Computed values

Formula & Space group & Theory & Unit-cell edge length a [angstrom] & Length of lattice vector b [angstrom] & c-axis length [angstrom] \\
\hline
Pt2SSe3 & Pm & PBE+D3(BJ) & 4.790 & 3.723 & 6.447 \\